alpha-quartz silicon(IV) oxide, cadmium at the silicon position, in the growth that favours it most / r2SCAN with HSE06 band edges (remark: further charges may be stable) / formation energy with Fermi level in mid gap: 3.76 eV
Mg6ZrO8 [Fm-3m], (100) surface, ending in O over Mg4O2, from the bulk band edges / r²SCAN / ionization potential: 5.70 eV
As4 Ca3 [Fdd2, no. 43], (130) facet, terminated by Ca (out of 3 Ca), with a half-occupied layer of As and 2 As beneath, from the bulk band edges / HSE / ionization potential: 3.79 eV
Ba2SeS [R-3m], S on Se's site / r2SCAN+rVV10 with HSE06 band edges (remark: Its formation energy is below zero at every Fermi level, so either the crystal takes up this defect in bulk, or a competing phase that would limit it isn't listed) / unpaired electrons (charge +1): 1 / unpaired electrons (charge 0): 0.00